Calculations on the reaction NH3(g) → NH2* + H* (dissociative adsorption; NH2 goes to the Si adatom and H to the Si rest atom) at an adatom and the nearest rest atom (bare Si and bare Si) on clean Si(111)-2×2 with adatoms (1.54 nm² cell) with r²SCAN+rVV10 yield a transition-state shift in the cell's outward dipole with respect to the surface before the reaction step of 0.51 e Å, a transition-state Hirshfeld charge of the reacting nitrogen atom of -0.18 e, a transition-state Hirshfeld charge of the reacting hydrogen atom of 0.01 e and a change in the cell's outward dipole (with the products adsorbed, from the surface before the step) of 0.38 e Å.